Calculated properties

r2SCAN+rVV10 predicts that the reaction O-H* + MoCl5 → O-MoCl4* + HCl (with that O pulled off the surface) on hydroxylated monoclinic HfO2(-111) surface with 2.3 terminal and 2.3 bridging OH groups per nm² (1.31 nm² cell) (remark: not checked against measurements; other bonds change too) has a ΔE, separated reactants → adsorbed products of -3.39 eV, a ΔE_rxn (separated reactants → separated products) of -2.90 eV and a desorption energy E_des of the gas-phase product of 0.48 eV.

transition-state theory on optB88-vdW//r2SCAN+rVV10 predicts that the reaction C2H5S* → C2H4 + S* + H* at a full inhibitor layer of diethyl sulfide (bound by Et2S → C2H5S* + C2H5*; 2.2 per nm²) on clean TiN(100) (1.78 nm² cell) (remark: r2SCAN+rVV10 missed its lab check on layers' densities and losses; with estimated vibrations) has a log10(r_net / s⁻¹) per site at 150 °C, competing reactions neglected of -8.5, a log10(r_net / s⁻¹) per site at 250 °C, competing reactions neglected of -4.3, a log10(r_net / s⁻¹) per site at 350 °C, competing reactions neglected of -1.5 and a log10(r_net / s⁻¹) per site at 450 °C, competing reactions neglected of 0.6.

transition-state theory on rev-vdW-DF2//r2SCAN+rVV10 gives bis(ethylcyclopentadienyl)ruthenium adsorbed on a full inhibitor layer of (dimethylamino)trimethylsilane (bound by SiMe3(NMe2) → SiC5H14N* + ½ H2; 2.2 per nm²), less one molecule per cell, on Ru (10-10), bare (0.92 nm² cell) (remark: not checked against measurements; crowded by its periodic images; its electronic state is in doubt; r2SCAN+rVV10's magnetism here may be an artefact; with estimated vibrations) an Ea(molecular desorption, 250 °C) in the Arrhenius rate law of 1.03 eV, a log10 of the rate coefficient for molecular desorption in s⁻¹ at 150 °C of 5.9, a log10 of the rate coefficient for molecular desorption in s⁻¹ at 250 °C of 8.3 and a log10 of the rate coefficient for molecular desorption in s⁻¹ at 350 °C of 9.9.

r2SCAN+rVV10 gives the reaction C4H12NSi* + H2 → C4H13NSi + H* at a full inhibitor layer of bis(dimethylamino)dimethylsilane (bound by SiMe2(NMe2)2 + H* → SiC4H12N* + C2H7N; 2.8 per nm²) on wurtzite CoO(0001) with 5.7 bridging OH per nm² (a model of cobalt's native oxide) (1.40 nm² cell) (remark: this method missed its lab check on layers' densities and losses) a ΔE, separated reactants → adsorbed products of 1.07 eV, a ΔE_rxn (separated reactants → separated products) of 1.95 eV and a desorption energy E_des of the gas-phase product of 0.88 eV.

transition-state theory on r2SCAN+rVV10 gives the reaction Ge-H* + Ru(EtCp)2 → Ge-Ru(EtCp)* + EtCpH (Ru(EtCp)2 = bis(ethylcyclopentadienyl)ruthenium) on Si0.5Ge0.5(100) carrying OH on the Si and H on the Ge of each dimer, alternately on either side of the row (1.22 nm² cell, gas at 10 Pa) (remark: not checked against measurements; one random arrangement of the alloy) an Arrhenius activation energy for product desorption into the gas phase at 250 °C of 1.67 eV, a log10(A_des / s⁻¹) for the gaseous product at 250 °C of 19.4 and a common logarithm of k_des in s⁻¹ for the volatile product at 250 °C of 3.4.

transition-state theory on r2SCAN+rVV10 predicts that the reaction O-[C3H9Si]* + Co(iPr-amd)2 → O-Co(iPr-amd)* + [C3H9Si]iPr-amd (Co(iPr-amd)2 = bis(N,N'-diisopropylacetamidinato)cobalt) at a full inhibitor layer of (dimethylamino)trimethylsilane (bound by SiMe3(NMe2) + H* → SiC3H9* + C2H7N; 2.8 per nm²) on amorphous SiO2 film surface with an areal OH density of 4.1/nm² (1.45 nm² cell, gas at 10 Pa) (remark: not checked against measurements; a higher saddle may lie on the way; from a constrained structure, not a true saddle; its electronic state is in doubt; one patch of a glass that a learned potential made; the slab has a lower form; with estimated vibrations) has a log10(r_net / s⁻¹) per site at 150 °C, competing reactions neglected of -33.5, a log10(r_net / s⁻¹) per site at 250 °C, competing reactions neglected of -28.6 and a log10(r_net / s⁻¹) per site at 350 °C, competing reactions neglected of -25.3.

r2SCAN+rVV10 predicts that tetrakis(dimethylamido)hafnium adsorbed on a full inhibitor layer of (dimethylamino)trimethylsilane (bound by SiMe3(NMe2) → SiC3H9* + C2H6N*; 1.2 per nm²), less one molecule per cell, on W(110) surface covered by half a monolayer of oxygen on triply coordinated sites in a (2×1) pattern (1.70 nm² cell) (remark: not checked against measurements) has an energy change on adsorption of the intact molecule (negative if bound) of -2.96 eV.

rev-vdW-DF2//r2SCAN+rVV10 predicts that dimethylbis(methylcyclopentadienyl)hafnium adsorbed on a full inhibitor layer of butanethiol (bound by BuSH → C4H9S* + ½ H2; 6.1 per nm²), less one molecule per cell, on Cu (111), bare (1.48 nm² cell) (remark: not checked against measurements) has an energy change on adsorption of the intact molecule (negative if bound) of -0.55 eV.

transition-state theory on HSE06-D3(BJ)//r2SCAN+rVV10 gives the reaction MoOCl4* + H2 → MoHOCl3* + HCl on amorphous MoO3 with 4.1 OH per nm² (a model of molybdenum's native oxide), carrying the product of O-H* + MoCl5 → O-MoCl4* + HCl (with that O pulled off the surface) (1.46 nm² cell, gas at 10 Pa) (remark: not checked against measurements; an approximate top, which may be no true saddle; one patch of a glass that a learned potential made; the precursor's own reaction is doubtful; with estimated vibrations) a log10 γ (γ = reaction probability per collision) at 250 °C of -15.1.

transition-state theory on HSE06-D3(BJ)//r2SCAN+rVV10 gives the reaction Si3H8 → SiH(SiH3)2* + H* (with one of the surface's OH pulled off it and onto the Si in the product's settled form, so that the unit has no bond to the surface) on amorphous Al2O3 film surface with an areal OH density of 7.2/nm² (1.11 nm² cell, gas at 10 Pa) (remark: r2SCAN+rVV10 missed its lab check on sticking probabilities; a higher saddle may lie on the way; includes a surface proton's move; one patch of a glass that a learned potential made; the slab has a lower form; with estimated vibrations) a log10 of the rate constant from the adsorbed state in s⁻¹ at 250 °C of -3.2.

transition-state theory on rev-vdW-DF2//r2SCAN+rVV10 gives MoCl5 adsorbed on a full inhibitor layer of butylphosphonic acid (bound by BuPO3H2 → PC4H10O3* + ½ H2; 4.8 per nm²) on Pt (111), bare (1.67 nm² cell, gas at 10 Pa) (remark: not checked against measurements; with estimated vibrations) a log10 of the equilibrium fractional coverage of the molecular (non-dissociated) precursor state at 400 °C, ignoring its reactions of -8.7.

optB88-vdW//r2SCAN+rVV10 predicts that the reaction Si(nPr)(OMe)3 → C6H15O3Si* + H* (by C-H scission; Si(nPr)(OMe)3 = trimethoxy(propyl)silane) on Co (0001), bare (1.47 nm² cell) (remark: r2SCAN+rVV10 missed its lab check on barriers) has an activation barrier from the adsorbed state of 0.91 eV and a ΔE‡ relative to the separated reactants of -0.42 eV.

transition-state theory on r2SCAN+rVV10 predicts that the reaction Hf(NMe2)4 → C8H23HfN4* + H* (by C-H scission, on the surface's metal atoms; Hf(NMe2)4 = tetrakis(dimethylamido)hafnium) at a full inhibitor layer of bis(dimethylamino)dimethylsilane (bound by SiMe2(NMe2)2 → SiC4H12N* + C2H6N*; 1.3 per nm²) on bare cubic TaN(100), distorted (1.54 nm² cell, gas at 10 Pa) (remark: not checked against measurements; its electronic state is in doubt; the ideal slab's distortion is peculiar to this cell; with estimated vibrations) has a log₁₀ of the Arrhenius prefactor for the surface reaction starting from the adsorbed state, in s⁻¹, at 250 °C of 6.6.

transition-state theory on rev-vdW-DF2//r2SCAN+rVV10 predicts that the reaction MoH(C5H5)2* + H2 → MoH2(C5H5)* + CpH on amorphous Ta2O5 carrying chemisorbed O-MoH(C5H5)2* (from MoCp2H2 + O-H*, H2 eliminated), 4.7 OH per nm² (1.27 nm² cell, gas at 10 Pa) (remark: not checked against measurements; one patch of a glass that a learned potential made; the precursor's own reaction is doubtful; the slab has a lower form) has a log10 of the rate constant from the adsorbed state in s⁻¹ at 250 °C of -7.6.

transition-state theory on rev-vdW-DF2//r2SCAN+rVV10 predicts that the reaction [C6H5O]* + Ru(EtCp)2 → EtCp* + [C6H5O]Ru(EtCp) (Ru(EtCp)2 = bis(ethylcyclopentadienyl)ruthenium) at a full inhibitor layer of phenol (bound by phenol → C6H5O* + H*; 1.7 per nm²) on amorphous Si3N4 with 4.3 NH2 and 4.3 NH per nm² (1.16 nm² cell, gas at 10 Pa) (remark: not checked against measurements; from a constrained structure, not a true saddle; its edge-sharing tetrahedra may be unusually reactive; one patch of a glass that a learned potential made; the slab has a lower form; with estimated vibrations) has a log10 of the rate constant from the adsorbed state in s⁻¹ at 250 °C of -39.0.

transition-state theory on rev-vdW-DF2//r2SCAN+rVV10 gives H2O adsorbed on a full inhibitor layer of acetic acid (bound by AcOH → C2H3O2* + H*; 3.2 per nm²) on clean C54-TiSi2(001) surface (1.57 nm² cell, gas at 10 Pa) (remark: r2SCAN+rVV10 missed its lab check on layers' densities and losses; includes a rearrangement of the surface; the slab has a lower form) a log10 of the equilibrium fractional coverage of the molecular (non-dissociated) precursor state at 250 °C, ignoring its reactions of -5.4.